GGA-PBEsol run on SrYPt4C4 [F222] finished: energy of formation = 0.26 eV per atom
r²SCAN+rVV10 run on CuGe2TiO5 [P3m1] (remark: doubtful) finished: density of states within about 0.2 eV of the Fermi level = 0.209 states/eV per atom